- C in Fd-3m, F on C's site, charge +1: HSE06 hybrid DFT (remark: from a small supercell, whose images affect the defect strongly) distance from F to C (the nearest C) 1.43 Å, stretching force constant between F and C (the nearest C) 7.1 eV/Å², distance from F to C (the 2nd to 4th nearest C) 1.93 Å, stretching force constant between F and C (the 2nd to 4th nearest C) 2.0 eV/Å²